Simulation summary

With PBEsol, we obtain for a (110)-oriented cubic boron phosphide surface (6.4 Å film) a calculated band gap of 0.54 eV. As measured, bulk BP (F-43m) has a band gap of 2.0 eV (298 K).

With PBEsol, we obtain for a (010)-oriented surface of Fe3Ni2 intermetallic (#69) (3.8 Å film) a vacuum work function of 4.82 eV.

Calculations on 3R-molybdenum disulfide (#160) with PBE+D3(BJ) yield a conduction-band effective mass of 0.62 m_0. When MoS2 (P63/mmc) is measured, the electron mass is 0.85 m_e (approximate, electron-doped surface layer, density of order 1e13 cm-2, ARPES).

With HSE06@PBE, we obtain for a (11-20)-oriented CuPt-ordered Ga2PAs surface (7.8 Å film) an ionization potential (IP) of 5.50 eV.

With SevenNet-l3i5 (machine-learned potential), we obtain for substitutional As on the S site (As_S) (next to 3 Ta) in MoTaS2Se2 (#156) (1 in 8) (remark: doubtful: it includes the strain energy of another functional's geometry) an energy of substitution of 1.42 eV.

Calculations on a (11-20)-oriented surface of sodium tin nitride (NaSnN) (#186) (10.0 Å film) with vdW-DF-C09 yield a conduction band minimum below the vacuum level of 2.49 eV.

Calculations on a nanosheet of chromium silicon telluride (CrSiTe3) (#148) (3 layers) with HSE06 (remark: doubtful: the step to a band edge, which was taken from another method's bands, may not hold here) yield a conduction band minimum below the vacuum level of 4.53 eV.

Calculations on a (100)-oriented tetragonal Ba122 surface (11.7 Å film) with SevenNet-l3i5 (machine-learned potential) yield a surface energy σ of 0.76 J m-2.

With PET-MAD-S 1.6 (machine-learned potential), we obtain for Al2In4As3N3 (#8) a mean atomic volume of 19.3 Å^3/atom.

Calculations on a (11-20)-oriented LiNbO3-type lithium tantalate surface (7.7 Å film) with LDA yield a conduction band minimum below the vacuum level of 4.31 eV.

With PBEsol, we obtain for Sn2GeSiO8 (Imm2) a bulk elastic modulus of 208 GPa.

Calculations on the (11-20) surface of MgZnO2 (P3m1) (6.6 Å film) with rigid-ion Morse (force field) yield a surface energy σ of 1.27 J m-2.

With LDA, we obtain for a (110)-oriented CsCl-type FeCo surface (7.9 Å film) a vacuum work function of 4.90 eV.

With PBEsol, we obtain for TiHfSiGe (#47) an average distance from Hf to its 12 nearest neighbors of 2.862 Å.

Calculations on Sb substituting for Si (site 4 of 5) in Ge3Si5 (R3m) (1 in 20) with PBE yield a cell length a of 3.973 Å, a c-axis lattice parameter of 38.75 Å, an avg. dopant–NN distance (4 neighbors) of 2.601 Å and a volume change per atom of 1.797 %.

With HSE06, we obtain for a (100)-oriented surface of gallium aluminum phosphide (GaAl4P5) (#119) (3.9 Å film) a conduction band minimum below the vacuum level of 3.47 eV.